First-principles data

At the rev-vdW-DF2 level, CO2 adsorbed on the Co/Si-terminated CoSi2(110) surface shows a zero-point energy change on adsorption of 0.01 eV, a net Bader charge on the adsorbate of -1.48 e, a work function change on adsorption (one adsorbate per 1.21 nm²) of 0.14 eV and a highest harmonic wavenumber of the adsorbate of 1239 cm-1.

At the DD-r²SCAN level, a Cr atom occupying a Si lattice site (CrSi) in zinc-blende Si0.5Ge0.5 in F-43m (an ordered alloy, net spin 2 μB at charge 0 and 3 μB at charge -1) (remark: may be a broken-symmetry spin state; from an extrapolated curve; such barriers missed their lab check, and real ones can be far lower) shows a classical capture barrier from the configuration-coordinate curves (electron capture at charge 0) of 0.23 eV and a classical capture barrier from the configuration-coordinate curves (hole capture at charge -1) of 0.76 eV.

According to rev-vdW-DF2, an ordered monolayer of the carboxylic acid C11H5F17O2 (R-COOH → RCOO* + ½ H2, R = 1H,1H,2H,2H-perfluorodecyl) on bare Cu(100) (remark: this kind of calculation missed its lab check) has a packing density with the lowest energy per molecule (out of 2.25, 2.63 and 3.16) of 2.63 molecules/nm².

At the HSE06 level, W at an interstitial site (W_{i}) in m-HfO2 (charge +1, spin 1/2, about C1 symmetry, nucleus: O with 4 Hf at 2.15 to 2.42 Å and 1 W at 2.20 Å, 2.2 Å from the atom with the most spin) shows a net p spin on the atom (in its PAW sphere) of 0.009 electrons.